Simulation summary

Crystal  Symmetry  Case  Method  Remark  Result
monoclinic hafnium(IV) oxide  P21/c  complex formed by a vacancy on the O sublattice and N substituting for O, at O sites with 4 Hf neighbors (average 2.20 Å) and 3 Hf neighbors (average 2.08 Å), spin moment 0 μB in the +1 charge state and 1 μB in the 0 charge state  HSE06  such energies were too low in their lab check  vertical emission energy for recombination of a conduction band electron with the defect in charge state +1 0.51 eV; E_abs for electron photoemission to the conduction band from q = 0 (vertical) 2.86 eV
amorphous Ga2O3  -  Ga atom (bonded to 4 O; to 5 O without the defect; 2.47 Å from the defect) at an O vacancy (charge 0; the missing O was bonded to 4 Ga; nearest metals Ga at 1.2 Å, Ga at 1.7 Å, Ga at 2.2 Å, Ga at 2.5 Å and Ga at 3.5 Å)  r2SCAN  not checked against measurements; a learned potential made the glass; with the core hole its sign may differ  Ga 1s BE shift (initial state only) vs. mean Ga BE of the defect-free film -0.13 eV; ΔEB(Ga 1s, initial state) with respect to the same site in the defect-free cell 0.23 eV